Simulation summary

r2SCAN predicts that monoclinic CaMg4S5 (space group C2/m) has a calculated energy gap of 3.72 eV.

r2SCAN predicts that orthorhombic BaRu3Ge6 (space group Cmcm) has a mean net atomic charge of Ba from Bader analysis of 1.29 e, a mean net atomic charge of Ru from Bader analysis of -0.50 e and a mean net atomic charge of Ge from Bader analysis of 0.04 e.

r2SCAN+rVV10 predicts that tetragonal FeInO (space group P4/mmm) has an atomic volume of 16.7 Å³/atom.

r2SCAN predicts that rhombohedral W9C4 (space group R32) has a number of 5d electrons per tungsten atom in filled states of 4.9, an occupied W 5d band centre relative to EF of -3.72 eV, a number of 2p electrons per carbon atom in filled states of 3.3 and an occupied C 2p band centre relative to EF of -6.19 eV.

r2SCAN gives tetragonal Ti2RuZn (space group P4/mmm) a L* of 80, a redness (a*) of -5, a b* coordinate in CIELAB colour space of 5 and a colour coordinate C* (CIELAB) of 7.

r2SCAN gives tetragonal Sr2CuZn3Sn4 (space group P-4m2) a Drude plasma frequency of 4.27 eV, a square root of the mean-square Fermi velocity of 7.53 ×10⁵ m/s, a ρλ of 22.2 ×10⁻¹⁶ Ω m², a smallest intraband plasma frequency of 2.91 eV, a Drude plasma energy (maximum over directions) of 4.81 eV and a resistivity × MFP along the best axis of 18.5 ×10⁻¹⁶ Ω m².

r2SCAN gives hexagonal CaTaB4 (space group P6/mmm) an imaginary part of the interband dielectric function at 3 eV of 12 and an imaginary part of the interband dielectric function at 5 eV of 10.

r2SCAN predicts that tetragonal Fe2Pt3Zn (space group P4/mmm) has a magnetic moment on the iron atom of 3.33 μ_B.